Calculated properties

According to ωB97M-V/C-PCM//B3LYP-D4, water-induced rupture of the Ge–Ge bond in the model germanium cluster Ge(GeH$_{3}$)$_{3}$-GeH$_{3}$ with the aid of H$_{3}$PO$_{4}$ in aqueous medium (1 M etchant, +3 explicit H2O, direct reaction, no adduct formed) (remark: this method missed its lab check) has a Gibbs free energy of the reactant complex relative to the separated reactants at 25 °C of 45.8 kJ/mol, a Gibbs free energy of the first transition state (Ge-O bond formation and Ge-Ge bond cleavage) relative to the separated reactants at 25 °C of 186.5 kJ/mol and a Gibbs free energy change from the separated reactants to the bond-cleaved intermediate bearing a new group on the central atom at 25 °C of 196.4 kJ/mol.
At the PBE0-D3(BJ)/SMD//B3LYP-D4 level, aqueous-phase Ge–Si bond scission by HF + H$_{3}$O⁺ in the SiGe model cluster Ge(SiH$_{3}$)$_{2}$(OH)-SiH$_{3}$ (reactants plus 3 explicit H2O, preformed etchant complex conc. 1 M, direct non-adduct route) (remark: this method missed its lab check) shows a Gibbs free energy of the reactant complex relative to the separated reactants at 25 °C of 5.7 kJ/mol, a Gibbs free energy of the transition state (Ge–F formation, Ge–Si cleavage, 2 H transfers) relative to the separated reactants at 25 °C of 163.5 kJ/mol and a Gibbs free energy of the product complex relative to the separated reactants at 25 °C of 5.6 kJ/mol.
According to PBE0-D3(BJ)/SMD//B3LYP-D4, the aqueous cleavage of the Si-Si bond of SiH-Si at a corner of a ten-atom cage cut from silicon and capped with H, as on a (111) face (a cluster model of silicon) by F⁻ with NH4⁺ (reactants plus 3 explicit H2O, preformed etchant complex conc. 1 M, direct non-adduct route) (remark: this method missed its lab check) has a Gibbs free energy of the reactant complex relative to the separated reactants at 25 °C of 24.6 kJ/mol, a Gibbs free energy change from the separated reactants to the bond-cleaved intermediate bearing a new group on the central atom at 25 °C of 100.9 kJ/mol, a free energy of the Si–O bond-forming/H-transfer transition state TS2 at 25 °C relative to the reactants at infinite separation of 121.6 kJ/mol and a Gibbs free energy of the product complex relative to the separated reactants at 25 °C of 28.8 kJ/mol.
At the PBE0-D3(BJ)/SMD//B3LYP-D4 level, the F⁻/NH$_{4}$⁺-driven aqueous cleavage of the Si-N bond in the SiO_xN_y model cluster Si(OSiH$_{3}$)$_{3}$-NHSiH$_{3}$ (microsolvated by 3 additional H2O, c(preassociated etchant) = 1 mol/L, associative path) (remark: this method missed its lab check) shows a Gibbs free energy of the reactant complex relative to the separated reactants at 25 °C of 29.2 kJ/mol, a Gibbs free energy of the first transition state (Si-F bond formation) relative to the separated reactants at 25 °C of 46.4 kJ/mol, a Gibbs energy change from the separated reactants to the first intermediate (adduct) at 25 °C of 25.8 kJ/mol, a Gibbs free energy of the second transition state (H transfer) relative to the separated reactants at 25 °C of 53.6 kJ/mol, a Gibbs free energy of the second intermediate (adduct) relative to the separated reactants at 25 °C of 29.4 kJ/mol and a G$_{rel}$ of the 3rd TS (Si-N bond-breaking step, T = 25 °C, zero at isolated reactants) of 54.2 kJ/mol.
According to PBE0-D3(BJ)/SMD//B3LYP-D4, the aqueous cleavage of the Si-O bond of Si(OH)3-OAs(OH)2 (a cluster model of arsenic-doped oxide) by H2F3⁻ (3 further explicit waters, etchant at 1 mol/L, associative path) (remark: this method missed its lab check) has a Gibbs free energy of the reactant complex relative to the separated reactants at 25 °C of -2.3 kJ/mol, a Gibbs free energy of the first transition state (Si-F bond formation and H transfer) relative to the separated reactants at 25 °C of 51.9 kJ/mol, a Gibbs energy change from the separated reactants to the first intermediate (adduct) at 25 °C of 31.3 kJ/mol, a Gibbs free energy of the second transition state (H transfer) relative to the separated reactants at 25 °C of 35.7 kJ/mol, a Gibbs free energy of the second intermediate (adduct) relative to the separated reactants at 25 °C of 25.6 kJ/mol and a Gibbs free energy of the product complex relative to the separated reactants at 25 °C of -7.7 kJ/mol.
According to DLPNO-CCSD(T)/CBS//B3LYP-D4 plus ωB97M-V/SMD solvation, the aqueous cleavage of the Si-N bond of Si(NH2)(OH)2-NH2 (a cluster model of silicon nitride) by HF with HCl (3 further explicit waters, etchant at 1 mol/L, its parts already together, associative path) (remark: this method missed its lab check) has a Gibbs free energy of the reactant complex relative to the separated reactants at 25 °C of -38.0 kJ/mol, a Gibbs free energy of the first transition state (Si-F bond formation and H transfer) relative to the separated reactants at 25 °C of -16.1 kJ/mol, a Gibbs energy change from the separated reactants to the first intermediate (adduct) at 25 °C of -64.1 kJ/mol, a Gibbs energy ΔG at 25 °C of transition state 2 (2 hydrogen transfers) referenced to infinitely separated reactants of -53.4 kJ/mol, a Gibbs free energy of the second intermediate (adduct) relative to the separated reactants at 25 °C of -59.8 kJ/mol and a free energy of the third transition state (3 hydrogen transfers) relative to the isolated reactants at 25 °C of -52.0 kJ/mol.
At the LC-ωPBE-D3(BJ)/SMD//B3LYP-D4 level, the cleavage of the Ti–O bond by aqueous F⁻ in the TiF$_{3}$-OTi(OH)$_{3}$ cluster model of TiO$_{2}$ (3 additional explicit waters, etchant concentration 1 mol/L, via initial coordination of the entering group to the metal) (remark: this method missed its lab check; includes the metal's uptake of water; the metal may hold too few waters; forms with a further bridge, which can be much lower, were left out) shows a Gibbs free energy of the reactant complex relative to the separated reactants at 25 °C of -23.6 kJ/mol, a Gibbs free energy of the first transition state (Ti-F bond formation and H transfer) relative to the separated reactants at 25 °C of 1.3 kJ/mol and a Gibbs energy of the 2nd intermediate with respect to the infinitely separated reactants at 25 °C (bond retained, new group other than water coordinated to the metal) of -41.3 kJ/mol.
At the PBE0-D3(BJ)/SMD//B3LYP-D4 level, the aqueous cleavage of the Si-N bond of Si(OPO(OH)2)(OH)2-NHSiH3 (a cluster model of nitride in phosphoric acid) by H2F3⁻ (1 M etchant, 3 more waters treated explicitly, associative channel) (remark: this method missed its lab check) shows a Gibbs free energy of the reactant complex relative to the separated reactants at 25 °C of -25.6 kJ/mol, a Gibbs free energy of the first transition state (Si-F bond formation and H transfer) relative to the separated reactants at 25 °C of 2.8 kJ/mol, a ΔG(INT) vs. separated reactants (adduct, 25 °C) of -46.1 kJ/mol, a ΔG‡(TS2) with respect to the separated reactants for Si–N bond scission at 25 °C of -40.3 kJ/mol and a Gibbs free energy of the product complex relative to the separated reactants at 25 °C of -93.3 kJ/mol.
According to r2SCAN-D4/SMD//B3LYP-D4, the Si-Si bond scission of the silicon model cluster SiF$_{3}$-SiF$_{3}$ by F⁻ in water (1 M etchant, 3 more waters treated explicitly, associative channel) (remark: this method missed its lab check) has a Gibbs free energy of the reactant complex relative to the separated reactants at 25 °C of 10.7 kJ/mol, a Gibbs energy change from the separated reactants to the first intermediate (adduct) at 25 °C of -48.9 kJ/mol, a Gibbs free energy change from the free reactants to the second transition state (formation of the Si–F bond and 3 hydrogen transfers) at 25 °C of -35.9 kJ/mol, a Gibbs free energy of the second intermediate (adduct) relative to the separated reactants at 25 °C of -74.6 kJ/mol, a ΔG(TS3) vs. separated reactants, Si–Si bond breaking, T = 25 °C of -20.7 kJ/mol and a relative Gibbs energy of IM3 at 25 °C (bond broken, new group bound to the center, separated reactants = 0) of -37.1 kJ/mol.
At the ωB97M-V/SMD//B3LYP-D4 level, the aqueous cleavage of the Si-Si bond of Si(OH)3-Si(SiH3)2GeH3 (a cluster model of SiGe) by F⁻ (3 further explicit waters, etchant at 1 mol/L, associative path) (remark: this method missed its lab check) shows a Gibbs free energy of the reactant complex relative to the separated reactants at 25 °C of 12.4 kJ/mol, a Gibbs free energy of the first transition state (Si-F bond formation) relative to the separated reactants at 25 °C of 36.5 kJ/mol, a Gibbs energy change from the separated reactants to the first intermediate (adduct) at 25 °C of 21.1 kJ/mol, a ΔG(TS2, Si–Si cleavage) vs. separated reactants at 25 °C of 29.0 kJ/mol, a Gibbs free energy change at 25 °C from the separated reactants to the second intermediate, with the bond broken and a new group bonded to the central atom of -11.4 kJ/mol and a ΔG(TS3, H transfer) vs. separated reactants at 25 °C of 8.6 kJ/mol.
At the LC-ωPBE-D3(BJ)/SMD//B3LYP-D4 level, the aqueous cleavage of the Zn-O bond of Zn(OH)(H2O)2-OSn(OH)3 (a cluster model of an oxide of In, Ga, Zn or Sn, such as IGZO or ITO) by HF with H3O⁺ (3 further explicit waters, etchant at 1 mol/L, its parts already together, a path on which the metal first binds the new group) (remark: this method missed its lab check; includes the metal's uptake of water; the metal may hold too few waters; forms with a further bridge, which can be much lower, were left out) shows a Gibbs free energy of the reactant complex relative to the separated reactants at 25 °C of -151.5 kJ/mol, a Gibbs free energy of the first transition state (Zn-F bond formation) relative to the separated reactants at 25 °C of -142.5 kJ/mol, a Gibbs free energy at 25 °C of intermediate Int1 (after the metal binds a new ligand other than water, before bond cleavage) referenced to the infinitely separated reactants of -154.2 kJ/mol and a G$_{rel}$ of the 3rd TS (Zn-O bond-breaking step, T = 25 °C, zero at isolated reactants) of -124.4 kJ/mol.
At the r2SCAN-D4/SMD//B3LYP-D4 level, aqueous HF–HCl etching of the Si-O bond of Si(OH)$_{2}$-O in the ring cluster Si(OH)$_{2}$O(SiH$_{2}$O) (model of strained SiO$_{2}$) (microsolvated by 3 additional H2O, c(preassociated etchant) = 1 mol/L, associative path) (remark: this method missed its lab check) shows a Gibbs free energy of the reactant complex relative to the separated reactants at 25 °C of 12.4 kJ/mol, a Gibbs free energy of the first transition state (Si-F bond formation) relative to the separated reactants at 25 °C of 23.6 kJ/mol and a Gibbs free energy of the product complex relative to the separated reactants at 25 °C of -109.6 kJ/mol.
At the ωB97M-V/C-PCM//B3LYP-D4 level, the aqueous reaction of H$_{3}$PO$_{4}$ with Ti(OH)$_{3}$-NHTi(OH)$_{3}$ (a model cluster for the oxidised surface of titanium nitride) that breaks the Ti–N bond (3 additional explicit waters, etchant concentration 1 mol/L, via initial coordination of the entering group to the metal) (remark: this method missed its lab check; includes the metal's uptake of water; the metal may hold too few waters; forms with a further bridge, which can be much lower, were left out) shows a Gibbs free energy of the reactant complex relative to the separated reactants at 25 °C of -44.7 kJ/mol, a Gibbs free energy of the first transition state (Ti-O bond formation) relative to the separated reactants at 25 °C of -47.6 kJ/mol, an intermediate free energy referenced to the free reactants (bond not yet broken, entering group other than water bonded to the metal, 25 °C) of -103.1 kJ/mol and a Gibbs free energy of the product complex relative to the separated reactants at 25 °C of -132.3 kJ/mol.
At the PBE0-D3(BJ)/SMD//B3LYP-D4 level, the aqueous cleavage of the Si-N bond of Si(NH2)2(OH)-NHSiH3 (a cluster model of silicon nitride) by HF2⁻ (2 further explicit waters, etchant at 1 mol/L, associative path) (remark: this method missed its lab check) shows a Gibbs free energy of the reactant complex relative to the separated reactants at 25 °C of 9.5 kJ/mol, a Gibbs free energy of the first transition state (Si-F bond formation) relative to the separated reactants at 25 °C of 46.8 kJ/mol, a Gibbs energy change from the separated reactants to the first intermediate (adduct) at 25 °C of -25.6 kJ/mol, a G$_{rel}$(TS2) at 25 °C (Si–F bond making, isolated reactants = 0) of 46.4 kJ/mol, a Gibbs free energy of the second intermediate (adduct) relative to the separated reactants at 25 °C of 18.3 kJ/mol and a ΔG(TS3, H transfer) vs. separated reactants at 25 °C of 33.7 kJ/mol.
At the LC-ωPBE-D3(BJ)/SMD//B3LYP-D4 level, In-As bond breaking by acid hydrolysis (H$_{3}$O⁺, aqueous) in the In(OH)$_{2}$(H$_{2}$O)-AsH$_{2}$ cluster model of InAs (4 additional explicit water molecules, 1 M etchant, hydrolysis) (remark: this method missed its lab check; includes the metal's uptake of water; the metal may hold too few waters) shows a Gibbs free energy of the reactant complex relative to the separated reactants at 25 °C of -42.5 kJ/mol, a Gibbs energy of the first transition state relative to the separated reactants, 3 H transfers, 25 °C of 31.9 kJ/mol, a Gibbs free energy of the intermediate (bond intact, no new ligand other than water on the metal) relative to the separated reactants at 25 °C of -18.8 kJ/mol, a ΔG‡(TS2) with respect to the separated reactants for In–As bond scission at 25 °C of 12.9 kJ/mol and a Gibbs free energy of the product complex relative to the separated reactants at 25 °C of -13.0 kJ/mol.
According to r2SCAN-D4/SMD//B3LYP-D4, the aqueous cleavage of the Ge-Si bond of Ge(OH)3-SiH3 (a cluster model of SiGe) by HF with H3O⁺ (3 further explicit waters, etchant at 1 mol/L, its parts already together, associative path) (remark: this method missed its lab check) has a Gibbs free energy of the reactant complex relative to the separated reactants at 25 °C of 8.9 kJ/mol, a Gibbs energy change at 25 °C on going from the separated reactants to transition state 1 (Ge-F formation accompanied by 2 H transfers) of 31.4 kJ/mol, a ΔG(INT) vs. separated reactants (adduct, 25 °C) of 9.4 kJ/mol, a Gibbs free energy of TS2 (Ge–Si bond cleavage with 3 H transfers) relative to the separated reactants at 25 °C of 186.0 kJ/mol and a Gibbs free energy of the product complex relative to the separated reactants at 25 °C of 4.8 kJ/mol.